Simulation summary

At the r2SCAN level, orthorhombic O5 Sb1 Tl5 [Cmc21, No. 36] shows a modulus of elasticity in shear of 12 GPa and a Young's modulus of 31 GPa.

At the r2SCAN, harmonic level, trigonal Li7 Mg2 [P-31m, No. 162] shows a softest optical mode frequency at the Γ point (r2SCAN, negative for an unstable mode) of 101 cm-1, a highest q = 0 phonon frequency from the analytic part of the r2SCAN dynamical matrix of 319 cm-1, an ω_min at cell-doubling q-points (r2SCAN, negative if imaginary) of 47 cm-1, a largest imaginary phonon frequency (r2SCAN, given as negative, 0 if none) of 0 cm-1, an upper limit of the r2SCAN phonon spectrum of 342 cm-1 and an avg. phonon freq. (DFT, r2SCAN) of 220 cm-1.

At the r2SCAN level, Sr2Pt3 [Cmce] shows a bulk modulus B_0 of 90 GPa.

At the the Bethe-Salpeter equation for an X-ray absorption spectrum (on r2SCAN's bands) level, SrLu2S4 [Pnma] (remark: at one of S's 4 sites) shows a BSE absorption cross-section at the first S K-edge peak of 0.24 Mb.

According to Boltzmann equation in r2SCAN+U, Cu8Fe2O5(PO4)4 [C2] (temperature: 300) has a mean relative phonon linewidth at 300 K (BTE, r2SCAN+U) of 5.45 % and a proportion of κ_lat due to intermode phonon tunnelling at 300 K (Boltzmann transport, r²SCAN+U) of 34.17 %.

At the derived from AMSET without the carriers' screening of phonons (r2SCAN's bands fitted to HSE06's, with spin-orbit coupling), and from the phonons' Boltzmann equation (r2SCAN+rVV10) level, hexagonal B1 Ba3 O3 P1 [P63/mmc, No. 194] shows a dimensionless figure of merit at 900 K, optimized over hole concentration, with the phonon thermal conductivity scaled from 300 K of 0.542.

According to GW (G0W0@HSE06), MgHgTe2 [R3m] (start: HSE06) has a calculated bandgap energy of 1.29 eV.

According to RPBE, tetragonal B2 Nb2 Ru1 [P4/mnc, No. 128] (compare: mixture) has a V_0 (RPBE) of 12.11 Å3/atom and a RPBE formation energy of -0.635 eV per atom.

At the r2SCAN+rVV10 level, monoclinic Be2 P1 Sb3 Si2 [C2, No. 5] shows a formation enthalpy of -0.04 eV per atom.

At the r2SCAN level, tetragonal Ba4 Nb9 O18 Zr1 [I4/mmm, No. 139] shows an intermediate-to-maximum principal plasma frequency ratio of 1, a solar absorptance of a flat surface of 65 %, a visible light transmittance of a film 10 nm thick of 48 %, a −Re(ε)/Im(ε) at a wavelength of 633 nm of 0.00, an optical reflectivity at a wavelength of 633 nm of 34 % and a reflectance difference between polarizations at 633 nm of 7 points.

At the Meep, on r2SCAN level, Ni7B3 [P63mc] shows an ER of the wire-grid polarizer (WGP) at 365 nm of 23.6 dB and a wire-grid polarizer transmittance at 365 nm of 65 %.

At the r2SCAN level, orthorhombic Gd7 Ni2 Te2 [Imm2, No. 44] (remark: the magnetic order is undecided) shows a net spin moment of 4.99 μB per atom.

According to r2SCAN, monoclinic B1 Na3 P2 [P21/c, No. 14] has a largest eigenvalue of κ_lat (r2SCAN, phonon BTE, T = 300 K) of 1.19 W/m-K.

At the phonons at Γ and the response to a field (r2SCAN+rVV10) level, Sn2P2Se6 [P21/c] shows a static dielectric constant ε_s (AMSET input) of 41.3 and a ħω_po of 14 meV.

According to r2SCAN+rVV10, gamma-MoC has an energy width of the hyperbolic regime of 0.02 eV, a chroma of 5, a L* of 75, an a* (redness/greenness) of 1, a color coordinate b* of -5 and a lowest principal plasma energy of 3.79 eV.

According to r2SCAN, the (100) surface of MgGaAl [Pnma] has a surface energy σ of 0.83 J/m².

According to r2SCAN+rVV10, monoclinic S2 Sb1 [C2/m, No. 12] has a formation enthalpy of -0.26 eV per atom.

At the AMSET without the carriers' screening of phonons (r2SCAN's bands fitted to HSE06's, with spin-orbit coupling) level, triclinic Cu2 Ge1 S3 Te1 Zn1 [P1, No. 1] (temperature: 600, bands: hse06, carriers: electrons, doping: 19) shows a Seebeck coefficient calculated with AMSET at 600 K and an electron concentration of 10¹⁹ cm⁻³ of -254 μV/K, a (S²σ)_max (n-type, T = 600 K, AMSET) of 12.9 μW/(cm K²), a (S²σ)_max along the best-performing axis (n-type, T = 600 K, AMSET) of 15.6 μW/(cm K²), an AMSET peak σS² along the most favourable axis divided by σS² along the least favourable axis at equal n-type doping and 600 K of 1.4 and a zT_max (n-type, 600 K, assumed κ_lat) of 0.54.

According to r2SCAN, the (114) surface of scheelite SrWO4 [I41/a] has a surface energy σ of 0.66 J/m².

At the r2SCAN+rVV10 level, monoclinic Rb2 S3 Sn2 [P21/c, No. 14] shows a mean atomic volume of 31.0 Å3/atom.

At the G0W0@r2SCAN level, cubic P1 Ti1 [Fm-3m, No. 225] shows a hot-electron lifetime at 2 eV (G0W0) of 2.2 fs, an electron IMFP at 2 eV (G0W0) of 0.7 nm, an electron IMFP at 5 eV (G0W0) of 0.7 nm, a G0W0 hole lifetime at 2 eV of 7.7 fs and a hole IMFP at 2 eV (G0W0) of 5.0 nm.

At the first-order quasi-harmonic phonons in HSE06 (with r2SCAN's k-mesh correction) level, rhombohedral Al1 Cd1 Sb1 Te1 [R3m, No. 160] shows a vibrationally corrected HSE06 volume V at T = 300 K of 32.16 Å3/atom and a degree of cancellation of the positive part of the thermal expansion by negative-γ phonon modes at 300 K with the HSE06 hybrid functional of 32 %.

At the r2SCAN level, Zn3BeO4 [I-42m] shows a largest eigenvalue of κ_lat (r2SCAN, phonon BTE, T = 300 K) of 23.80 W/m-K.

At the r2SCAN level, tetragonal Hg1 Ho2 [I4/mmm, No. 139] shows an intermediate-to-maximum principal plasma frequency ratio of 1, a solar absorptance of a flat surface of 44 %, a −Re(ε)/Im(ε) at a wavelength of 1550 nm of 0.30, an optical reflectivity at a wavelength of 1550 nm of 70 % and a reflectance difference between polarizations at 1550 nm of 7 points.

According to a learned potential, harmonic, on a structure that the potential relaxed and DFT didn't, alpha-CdSO4 has a lowest Γ-point optical phonon frequency from a machine-learned potential (negative if imaginary) of 67 cm-1, a highest Γ-point phonon frequency without LO-TO splitting (machine-learning potential) of 1166 cm-1, a minimum phonon frequency over cell-doubling q-points with a machine-learned interatomic potential (negative values denote imaginary frequencies) of 39 cm-1, a MLIP minimum phonon frequency ω_min (negative if imaginary, otherwise 0) of 0 cm-1, an upper limit of the phonon spectrum predicted by an ML potential of 1269 cm-1 and an average vibrational frequency calculated with a machine-learned force field of 484 cm-1.

According to r2SCAN, monoclinic Ca5 N6 Si2 [C2/m, No. 12] has a ρ of 3.08 g cm⁻³, an energy above the lowest-energy combination of other phases of -30 meV/atom and a cohesive energy E_c of 5.08 eV per atom.

At the r2SCAN+U level, orthorhombic Fe4 O5 [Cmcm, No. 63] shows a largest atomic magnetic moment of 3.96 μB, a μ_0M of 0.00 T and an energy gain of the FM state over the most stable alternative spin configuration of -86 meV per magnetic atom.

At the r2SCAN level, AlHf3N4 [Pm-3m] shows a modulus of elasticity in shear of 141 GPa and a Young's modulus of 358 GPa.

At the r2SCAN level, hexagonal Ge6 Hf1 Mn6 [P6/mmm, No. 191] shows a formation enthalpy of -0.26 eV per atom.

At the HSE06 level, thortveitite-type In2Ge2O7 [C2/m, No. 12] shows a calculated bandgap energy of 3.86 eV. In experiments on it, the band gap is 4.43 eV.

At the r2SCAN, on the structure from HSE06 level, AgGa5S8 [P-4] shows an optical relative permittivity at the r²SCAN level of 6.01.

According to r2SCAN, In3Se4 [R-3m] has a line resistivity at 8 nm linewidth and 300 K (square cross-section, r2SCAN) of 93.3 uOhm cm.